Calculated properties

When the (20-1) facet of monoclinic N24 Si17 Ti1 [Pm] is calculated with r2SCAN, the surface energy is 2.18 J/m2.
When the (11-1) surface of Ca18Mg5PtO24 [P-1] is calculated with r2SCAN, the surface energy is 1.26 J/m2.
We ran r2SCAN on the (021) facet of monoclinic Ag23 Br8 Cl1 S8 [Pm] (remark: perhaps lowered by a distortion) and found that its surface energy is 0.25 J/m2.
We ran r2SCAN on the (221) surface of Pd3Ag [Pm-3m] and found that its surface energy is 1.54 J/m2.
We ran r2SCAN on the (111) facet of Heusler Co2NbGa and found that its surface energy is 2.74 J/m2.
When the (11-20) facet of trigonal Ir1 Pt3 Sn4 [P-3m1] is calculated with r2SCAN, the surface energy is 1.27 J/m2.
We ran r2SCAN on the (21-31) facet of rhombohedral B1 Ca1 Pd6 Th1 [R3m] and found that its surface energy is 1.36 J/m2.
We ran r2SCAN on the (01-16) facet of trigonal C7 Si2 Zr8 [P-3m1] and found that its surface energy is 1.55 J/m2.
When the (331) facet of orthorhombic Al1 Si5 Zr3 [Cmcm] is calculated with r2SCAN, the surface energy is 1.72 J/m2.
When the (100) surface of Ba12Zn12ZrSnS28 [I4/m] is calculated with r2SCAN, the surface energy is 0.61 J/m2.
When the (001) facet of monoclinic Al1 Cu16 Si7 Te32 Y1 Zn7 [Cm] is calculated with r2SCAN (remark: may be polar), the surface energy is 0.40 J/m2.
When the (110) facet of tetragonal Ag16 Al1 B7 Ga8 O32 [I-4] is calculated with r2SCAN, the surface energy is 0.92 J/m2.
When the (01-1) facet of triclinic Ag1 Mg3 Te5 Tl1 [P1] is calculated with r2SCAN+rVV10, the surface energy is 0.47 J/m2.
We ran r2SCAN on the (001) facet of tetragonal Be1 Cu2 S4 Sn1 [I-42m] and found that its surface energy is 0.52 J/m2.
We ran r2SCAN+rVV10 on the (010) facet of monoclinic Ca6 Li2 Mg3 S12 Zr1 [C2] and found that its surface energy is 0.68 J/m2.
We ran r2SCAN on the (301) facet of tetragonal Hf2 Si2 W1 [P4/mbm] and found that its surface energy is 2.52 J/m2.
We ran r2SCAN on the (001) surface of Mg6Hf9N16 [I-42m] and found that its surface energy is 1.40 J/m2.
We ran r2SCAN+rVV10 on the (101) facet of tetragonal MoGe2 and found that its surface energy is 1.94 J/m2.
When the (30-31) facet of WC-type RuB is calculated with r2SCAN, the surface energy is 3.11 J/m2.
When the (0001) surface of WMo2C2O2 [R-3m] is calculated with r2SCAN, the surface energy is 0.04 J/m2.
When the (103) facet of orthorhombic Ga4 Tm1 Zr1 [Imm2] is calculated with r2SCAN, the surface energy is 1.20 J/m2.
When the (001) facet of tetragonal Pt2 Sc2 Sn1 Te1 [P-4m2] is calculated with r2SCAN+rVV10 (remark: may be polar), the surface energy is 1.46 J/m2.
When the (110) surface of PdAgAu [Imm2] is calculated with r2SCAN, the surface energy is 1.08 J/m2.
We ran r2SCAN on the (102) facet of tetragonal Al1 Cd2 Li1 Te4 [I-4] (remark: may be polar) and found that its surface energy is 0.42 J/m2.